Q: What does HSE06 give for N on O's site next to Zn on Ga's site in InGaZnO4 (P2/m) (Ga and Zn ordered in rows, charge +3, spin 1/2, on the O site with 1 Ga and 3 In at a mean 2.15 Å, about C1 symmetry, nucleus: Ga with 5 O at 1.85 to 2.23 Å, 3.52 Å from the atom with the most spin) (remark: the isotropic part lacks core polarization)?
A: The isotropic hf interaction constant a of ⁶⁹Ga is 0.57 MHz and the anisotropic part (A∥ − a<sub>iso</sub>)/2 of the ⁶⁹Ga hyperfine interaction is 0.42 MHz.

Task: estimate the r2SCAN on HSE06 geometries result for Al on Ga's site next to a vacancy of Ga in wurtzite GaN (P63mc) (charge -1, spin 1, about C1 symmetry, nucleus: Ga with 4 N at 1.92 to 1.95 Å, 1.93 Å from the atom with the most spin) (remark: the isotropic part lacks core polarization; in a test radical the isotropic part was over 25% off the all-electron value).
Answer: isotropic hf interaction constant a of ⁶⁹Ga -48.7 MHz and anisotropic part (A∥ − a<sub>iso</sub>)/2 of the ⁶⁹Ga hyperfine interaction 1.46 MHz

Q: What does DD-PBE0 on HSE06 geometries give for the C<sub>O</sub> defect in beta-Ga<sub>2</sub>O<sub>3</sub> (charge +1, spin 1/2, on the O site with 3 Ga at a mean 1.87 Å, about Cs symmetry, nucleus: Ga with 5 O at 1.90 to 2.07 Å, 2.99 Å from the atom with the most spin) (remark: this charge is never the stable one; the isotropic part lacks core polarization)?
A: The isotropic hf interaction constant a of ⁶⁹Ga is 30.5 MHz and the anisotropic part (A∥ − a<sub>iso</sub>)/2 of the ⁶⁹Ga hyperfine interaction is 1.95 MHz.

Q: What does r2SCAN on HSE06 geometries give for the V<sub>Ga</sub>–V<sub>P</sub> complex in GaP (charge -1, spin 1/2, about Cs symmetry, nucleus: Ga with 4 P at 2.36 to 2.38 Å, 3.75 Å from the atom with the most spin, mean of 2 alike) (remark: this charge is never the stable one; the isotropic part lacks core polarization; in a test radical the isotropic part was over 25% off the all-electron value)?
A: The isotropic hf interaction constant a of ⁶⁹Ga is 42.0 MHz and the anisotropic part (A∥ − a<sub>iso</sub>)/2 of the ⁶⁹Ga hyperfine interaction is 2.90 MHz.

Task: estimate the DD-PBE0 on HSE06 geometries result for the As<sub>i</sub> defect in GaAs (charge 0, spin 1/2, about Cs symmetry, nucleus: Ga with 5 As at 2.44 to 2.72 Å, 2.72 Å from the atom with the most spin, mean of 2 alike) (remark: the isotropic part lacks core polarization).
Answer: isotropic hf interaction constant a of ⁶⁹Ga -59.1 MHz and anisotropic part (A∥ − a<sub>iso</sub>)/2 of the ⁶⁹Ga hyperfine interaction -2.59 MHz